DFT results

α-cristobalite SiO2(101) with 4.9 single silanols per nm², band of the Si-O stretch of OH bonded to Hf and Si (one mode per cell) at the reacting site after the step Hf-O-H* + HfCl4 → Hf-O-HfCl3* + HCl (earlier: HfCl4 binds at O-H and loses Cl as HCl, then H2O replaces the grafted group's Cl with OH, releasing HCl (three times)), 1.6 nm² cell
functional: PBEsol
remark: not checked against measurements; the product may have lower forms; less sure, as it couples to atoms that were held; rough, from few k-points
infrared intensity (per cell, summed over both in-plane directions): 240 km/mol